Computed values

When a substitutional Ag impurity at the Ni site in NiTi2 (Fd-3m) (1 of 8 replaced) is calculated with r²SCAN, the ΔE_sub is 1.38 eV.
We ran WC on the (100) facet of Pt3Co (I4/mmm) (film 5.7 angstroms in thickness) and found that its D(E) averaged from about 0.2 eV below to about 0.2 eV above EF is 1.523 states/eV per atom and its largest on-site spin moment is 2.126 Bohr magnetons.
When a neutral Li interstitial in M-carbon (C) (C2/m) (32-atom cell) is calculated with PBEsol0 (remark: doubtful), the theoretical max. energy gap near EF is 1.893 eV. In the lab, undoped C (phase not stated) shows a band gap of 5.47 eV (300 K).
When the (010) surface of SrPb4Se5 (Immm) (12.2 Å film) is calculated with HSE06, the theoretical bandgap energy is 1.71 eV.